Calculated properties

compound & space group & case & theory & remark & result \\
\hline
freestanding (001)-oriented antipolar Pbca HfO$_2$ thin film with a thickness of 6 cation layers & - & 10.0 × 5.2 × 5.0 Å indexing cell, bare, 1 Hf replaced by La and 1 H in interstitial sites per 52 Å² cell, dopants in the second cation layer & one-shot HSE06 on r2SCAN+rVV10 orbitals and geometries & not checked against measurements; includes a move of the H to the surface & dopant solution energy (H$_2$O and hexagonal La$_2$O$_3$ consumed, monoclinic HfO$_2$ formed) -0.544 eV per La \\
initially clean Rh(100) after adsorption of 7.0 Br atoms per nm² & - & reaction 1/2 Br2(g) → Br(surface), A = 1.15 nm² per surface cell & rev-vdW-DF2//r2SCAN+rVV10 & r2SCAN+rVV10 missed its lab check; its electronic state is in doubt; r2SCAN+rVV10's magnetism here may be an artefact & mean energy of reaction for building up this coverage from zero -2.08 eV; interval-averaged reaction energy (coverage from 3.5/nm² to the current coverage) -1.74 eV \\
ordered Hf$_{0.5}$Zr$_{0.5}$O$_2$ & Pc, no. 7 & vacancy-Y pair (V$_\text{O}$–Y$_\text{Zr}$), O site, 1 Hf + 2 Zr neighbours at a mean 2.11 Å, net moment 1 μB at charge +2 and 0 μB at charge +1 & HSE & the host itself traps this carrier about as well & (1+/2+) defect level above the top of the valence band 0.44 eV; (1+/2+) defect level below the bottom of the conduction band 5.18 eV \\
α-cristobalite SiO2(101) with 4.9 single silanols per nm² & - & N atom (in C4H12NO3Si; bonded to 2 C and Si; accepting an H bond from O) of the adsorbed product of the step O-SiH2(NEt2)* + O3 → O-SiH(NEt2)(OOOH)* (earlier: SiH2(NEt2)2 binds at O-H and loses NEt2 as HNEt2), coverage 0.61 per nm² & PBEsol ΔSCF on r2SCAN+rVV10 geometries & its lab check passed, but had no case like this; the product may have lower forms & N 1s binding energy (referenced to the vacuum level of the adsorbate-free surface, calibrated to one measured line) 404.51 eV \\
amorphous Ga-Zn-O with Ga:Zn = 1:2 & - & O atom (bonded to 3 Zn at 1.90 to 1.93 Å), quenched, defect-free, sample ID 7 & r²SCAN & such values missed their lab check; a learned potential made the glass & ¹⁷O NMR quadrupolar coupling parameter C_Q 4.36 MHz; electric-field-gradient (EFG) asymmetry η 0.62 \\
aluminum and vanadium co-doped Hf$_{0.5}$Zr$_{0.5}$O$_2$, antipolar orthorhombic phase (Pbca), at 9.38% and 9.38% of cation sites, respectively & - & unstressed, disorder represented by a single Hf$_{13}$Zr$_{13}$Al$_3$V$_3$O$_{64}$ quasirandom cell & r2SCAN+rVV10 & - & cell volume per cation 32.48 Å³ \\
reaction Ti(N(CH3)2)2Cl2(g) + 6 SiHCl3(g) → TiSi2(s) + 3 SiCl4(g) + 2 CH3NCH2(g) + SiCl2(g) + H2(g) + 6 HCl(g) & - & - & r2SCAN+rVV10//rev-vdW-DF2 & this method missed its lab check, putting depositions too far uphill & electronic energy of reaction 9.97 eV; reaction free energy ΔG(T = 200 °C, p$_i$ = 1 bar for each gas) 5.87 eV; reaction free energy ΔG(T = 300 °C, p$_i$ = 1 bar for each gas) 5.13 eV; reaction free energy ΔG(T = 400 °C, p$_i$ = 1 bar for each gas) 4.38 eV \\
amorphous Ga-Zn-O with Ga:Zn = 5:1 & - & O atom (bonded to 3 Ga; 2.94 Å from the defect) at an O vacancy with one H 2.2 Å away (charge -1; as H on metal; the missing O was bonded to 2 Ga and 1 Zn; the metals nearest to the vacant site are Ga at 1.4 Å, Ga at 1.6 Å, Zn at 2.4 Å, Ga at 2.7 Å and Zn at 3.1 Å) & r²SCAN & not checked against measurements; a learned potential made the glass; metals trap two of the electrons; without the cell's charged background, about 0.2 eV higher per unit of positive charge; with the core hole its sign may differ & initial-state O 1s core-level binding energy shift relative to the O average in the defect-free film 0.15 eV; O 1s binding energy shift in the initial-state approximation, relative to the same atom without the defect -0.31 eV \\
F-modified Si(100) (8.5 F nm⁻² added to the bare p(2×2) buckled-dimer reconstruction) & - & one impact of a neutral 25 eV Ar atom, at normal incidence onto a 0 K slab, aimed 0.1 Å from the highest Si, flight line 0.78 Å from F (height 1.4 Å above the top) and 0.10 Å from Si (at the top) & PBEsol on r2SCAN geometries & not checked against measurements; one trajectory, not a mean & net energy change of the relaxed slab plus any departed species at rest, relative to the pristine slab and the free projectile 3.14 eV \\
reaction AlI3* → AlI2* + I* on Al-terminated γ-TiAl(110) precovered with 3.7 CH3CH(CH3)O per nm² & - & lateral cell area: 1.37 nm² & harmonic transition-state theory on optB88-vdW//rev-vdW-DF2 & the same calculation in rev-vdW-DF2 missed its lab check on clean surfaces' barriers; the saddle has no imaginary mode on a rigid slab; the layer rearranges into a higher form than its reference, and a lower one may exist; the search may have missed a lower arrangement of the layer; the barrier may be too low, as DFT didn't follow the whole path; any barrier to entering the layer is left out; an earlier saddle may be higher; may be too fast, as any rise to the separated fragments isn't counted & log10(s$_r$) at 300 °C, with s$_r$ the reactive sticking coefficient without blocking by the layer -0.5 \\
amorphous Ga-Zn-O with Ga:Zn = 1:5 & - & metal with a share of the trapped electrons at an O vacancy holding one H (charge -1; with two electrons trapped on metals) & LAK ΔSCF on r2SCAN geometries & not checked against measurements; a learned potential made the glass; some sites may ionize in a larger cell; some sites aren't minima in HSE06; most sites are probably less stable than at charge +1 & Zn 2p XPS BE shift variability between sites where the probed atom is Zn (1 SD, n = 31) 0.33 eV \\
gaseous Ca(C13H25N2)2 (C13H25N2 has SMILES CC(=CC(C)=NC(C)(C)C)[N-]C(C)(C)C) & - & from a hypothetical P21/c polymorph, 4 formula units per primitive cell, isotypic with the Sr analogue & rev-vdW-DF2 & - & electric dipole moment 0.23 D; mean r(Ca–N) 2.341 angstrom; mean r(Ca–C) 2.848 angstrom \\
gaseous Sc(OAc)3 & - & name: tris(acetato)scandium & binary-encounter-Bethe (BEB) theory on G0W0 levels//ωB97X-D3(BJ) & not checked against measurements & k$_{iz}$ (Maxwellian, T$_e$ = 2 eV) 3e-16 m³/s; k$_{iz}$ (Maxwellian, T$_e$ = 3 eV) 3.1e-15 m³/s; k$_{iz}$ (Maxwellian, T$_e$ = 5 eV) 2.5e-14 m³/s; k$_{iz}$ (Maxwellian, T$_e$ = 10 eV) 1.5e-13 m³/s \\
Mo & Im$\bar{3}$m, no. 229 & randomly distributed substitutional Zn on Mo sites, N$_{defects}$/N$_{sites}$ = 12.0/100 & r2SCAN on PBEsol geometries & - & electronic density of states at the Fermi energy, N(E$_F$) 0.56 states/(eV atom) \\
interstitial O near the interface of SiO2 on 4H-SiC(11-20) & - & 3.5 Å into the amorphous SiO2 from interface 1, bonded to 1 O + 1 Si at charge +1, bonded to 2 Si at charge -2 & TASK & one site in one model; one charge is only metastable; the defect moves or rebonds away from this site; not converged with the cell's size; its depth differs with its charge; the same calculation in HSE06 missed its lab check & (-1/-2) charge transition level above the VBM of 4H-SiC -0.04 eV \\
the gas-phase protolysis Ni(CH2CHCH2)Cp + H2O2 → Ni(OOH)Cp + CH3CHCH2 & - & - & CCSD(T)//ωB97X-D3(BJ) & the same calculation in ωB97M-V missed its lab check on transition metals' reaction enthalpies; a large T1 diagnostic & enthalpy of reaction at 298 K 59.9 kJ mol⁻¹ \\
GB diffusion of S in the Σ5 (310)[001] symmetric tilt GB of fcc Au & - & - & RPBE & the same calculation in r2SCAN missed its lab check & Q along [001] (formation + migration) 0.39 eV \\
monolayer of MoS2, then modified (S replaced by 2 O: 2.9 per nm²) & - & recoil ejection of S from the surface, S atom 2.17 Å below the topmost atom, with 4 S-Mo bonds to the surface, recoil along the outward surface normal, 1.40 nm² cell, 0 K & RPBE on r2SCAN geometries & not checked against measurements & energy to remove a neutral S atom to infinity without relaxation 5.06 eV \\
MoSi$_2$ & I4/mmm, no. 139 & vacancy-mediated migration of Be, substituting for Si, as a complex with a vacant Si site & RPBE on r2SCAN geometries & not checked against measurements; activation energies built on it missed their lab check & in-plane migration barrier, (001) plane 0.51 eV; upper limit on the migration energy for diffusion in all three dimensions 1.48 eV; highest transition-state energy among the impurity hops, referenced to the ground-state impurity–vacancy complex 0.51 eV \\
Si2N2O & Cmc21 & Al on Si's site next to a vacancy of O, in its lowest form at each charge & HSE & not checked against measurements & ΔV$_{rel}$ (q = +1, E$_F$ = E$_V$) 8.8 Å³; defect relaxation volume in charge state +1 at E$_F$ = E$_{CBM}$ 18.0 Å³; linear strain dependence of the formation energy under in-plane biaxial tension on (001), defect charge +1, Fermi level pinned at the valence band edge -86 meV/%; strain coefficient of the formation energy for uniaxial stress along [100], tension positive, charge state q = +1, E$_F$ = VBM 53 meV/% \\
bare AlN(10-10) & - & ordered monolayer of the phosphonic acid C18H39O3P (R-PO(OH)2 → RPO3H* + H*, R = octadecyl, H* on a surface anion), 4.32 molecules per nm², 2 per cell & optB88-vdW on rev-vdW-DF2 geometries & this kind of calculation missed its lab check; such changes were mostly too negative; protons moved, so the layer isn't quite the equation's product; the molecules pull a cation off the surface, and may etch it & surface-dipole contribution to the work function change on coating (vacuum-level step, no band bending) -1.19 eV \\
amorphous phase of In-Ga-Zn-O with 2:1:3 cation stoichiometry & - & In atom (bonded to 5 O; 3.37 Å from the defect) at interstitial H (charge -1; as a hydroxyl; nearest metals Zn at 2.5 Å, Zn at 2.5 Å, In at 2.7 Å, Ga at 2.7 Å and Zn at 3.2 Å) & r²SCAN & not checked against measurements; a learned potential made the glass; it may ionize in a larger cell; metals trap two of the electrons, and in HSE06 such forms are almost never as stable as charge +1; without the cell's charged background, about 0.2 eV higher per unit of positive charge; with the core hole its sign may differ & initial-state In 1s core-level binding energy shift relative to the In average in the defect-free film -0.01 eV; In 1s binding energy shift in the initial-state approximation, relative to the same atom without the defect -0.25 eV \\
amorphous phase of In-Ga-Zn-O with 3:1:2 cation stoichiometry & - & 12 O atoms (those within 4 Å of the defect) at an O vacancy (charge +2; the missing O was bonded to 2 In and 1 Zn; nearest metals Zn at 2.2 Å, In at 2.6 Å, In at 2.6 Å, Zn at 2.9 Å and In at 3.1 Å) & r²SCAN & not checked against measurements; a learned potential made the glass; without the cell's charged background, about 0.2 eV higher per unit of positive charge & mean initial-state ΔE$_B$(O 1s) relative to the same atoms with no defect 0.35 eV \\
gas-phase dissociative electron attachment e⁻ + WCl5(NEt2) → WCl5⁻ + NEt2 & - & - & ωB97M-V//ωB97X-D3(BJ) & not checked against measurements; far from the other functionals & thermochemical reaction threshold ΔE(0 K) -1.66 eV \\
hydroxylated rutile SnO2(110), with 4.7 terminal OH and 4.7 bridging OH per nm² & - & reaction OH* + AcOH → OAc* + H2O (surface group's replacement), 1.29 nm² cell & transition-state theory on r2SCAN+rVV10 & not checked against measurements; sensitive to the slab's thickness & base-10 logarithm of the per-site rate (s⁻¹, per free site) of barrier crossing from the gas at 1 Torr and 100 °C -2.7; base-10 logarithm of the per-site rate (s⁻¹, per free site) of barrier crossing from the gas at 1 Torr and 200 °C -2.2; base-10 logarithm of the per-site rate (s⁻¹, per free site) of barrier crossing from the gas at 1 Torr and 300 °C -1.9; base-10 logarithm of the per-site rate (s⁻¹, per free site) of barrier crossing from the gas at 1 Torr and 400 °C -1.6; log₁₀ of the first-order rate constant for reaction from the adsorbed state, in s⁻¹, at 100 °C 0.2; log₁₀ of the first-order rate constant for reaction from the adsorbed state, in s⁻¹, at 200 °C 2.6 \\
uncovered (110) face of tungsten & - & band of the umbrella of CH3 bonded to Si (one mode per cell) at the reacting site after the step SiMe3(NMe2) → SiMe3* + NMe2*, A$_{cell}$ = 1.1 nm² & rev-vdW-DF2 & not checked against measurements; the product may have lower forms & IR intensity per cell from the dynamic dipole normal to the surface 0.8 km/mol \\
SiO$_2$ film on the GaN(1$\bar{1}$00) substrate & - & Ga atom (bonded to 1 O at 1.81 Å and 3 N at 1.85 to 2.00 Å; 1.8 Å from the defect's centre; 0.8 Å into the GaN from the interface) at an N dangling bond (backed by three Ga) (charge -1; 0.8 Å into the GaN from the interface) in a stack & r2SCAN ΔSCF on HSE06 geometries & atoms' shifts narrowly missed their lab check; one small model of the interface & Ga 2p core-level shift relative to the same atom in the defect-free structure -1.13 eV \\
the reaction Ru(CH3)Cp(CO)2* → Ru(cyclo[CCHCHCHCH])(CH3)(CO)2* + H* on Ru(0001) precovered with 6.3 CH3 per nm² & - & 1.59 nm² cell & harmonic transition-state theory on optB88-vdW//rev-vdW-DF2 & the same calculation in rev-vdW-DF2 missed its lab check on clean surfaces' barriers; the layer rearranges into a higher form than its reference, and a lower one may exist; the search may have missed a lower arrangement of the layer; any barrier to entering the layer is left out; may be too fast, as any rise to the separated fragments isn't counted & log10(s$_r$) at 300 °C, with s$_r$ the reactive sticking coefficient without blocking by the layer -0.1 \\
ScF$_3$(100) surface at a six-coordinate site & - & top Sc atom (originally bonded to 6 F) carrying 2 CO, A = 1.62 nm² per surface cell & r2SCAN+rVV10 & a state may be metastable & Bader charge on Sc 2.24 e; sum of the Bader charges of the ligands 0.06 e; displacement of the Sc atom away from the surface -0.40 angstrom; minimum Sc-surface bond length 1.96 angstrom; remaining back-bond count of the Sc atom to the surface 5 \\
amorphous phase of In-Ga-Zn-O with 2:1:2 cation stoichiometry & - & Zn atom (bonded to 4 O; 3.90 Å from the defect) at an O vacancy holding one H (charge +1; as H on metal; the missing O was bonded to 1 In and 3 Zn; nearest metals Zn at 1.9 Å, Zn at 2.3 Å, Zn at 2.5 Å, In at 2.8 Å and Zn at 3.8 Å) & r²SCAN & such values missed their lab check; a learned potential made the glass & ⁶⁷Zn NMR quadrupolar coupling parameter C_Q 15.3 MHz; electric-field-gradient (EFG) asymmetry η 0.60 \\
clean InSb(110) & - & reaction PH2C(CH3)3(g) → PHC(CH3)3* + H* (dissociative adsorption; PHC(CH3)3 goes to the In atom and H to the Sb atom) at two bonded surface atoms (bare In and bare Sb), 1.80 nm² cell & transition-state theory on rev-vdW-DF2//r2SCAN+rVV10 & r2SCAN+rVV10 missed its lab check on barriers & log₁₀ of the first-order rate constant for reaction from the adsorbed state, in s⁻¹, at 300 °C 0.2; log₁₀ of the first-order rate constant for reaction from the adsorbed state, in s⁻¹, at 400 °C 2.1; log₁₀ of the first-order rate constant for reaction from the adsorbed state, in s⁻¹, at 500 °C 3.5 \\
amorphous phase of In-Ga-Zn-O with 4:1:1 cation stoichiometry & - & O atom (bonded to 3 In and 1 Ga; 3.65 Å from the defect) at an O vacancy with one H 3.7 Å away (charge -1; as H on metal; the missing O was bonded to 4 In; the metals nearest to the vacant site are Ga at 1.7 Å, In at 1.7 Å, In at 1.8 Å, In at 3.2 Å and Zn at 3.6 Å) & HSE06 on r2SCAN geometries & such values missed their lab check; a learned potential made the glass; it may ionize in a larger cell; metals trap two of the electrons, and in HSE06 such forms are almost never as stable as charge +1 & ¹⁷O NMR quadrupolar coupling parameter C_Q 2.63 MHz \\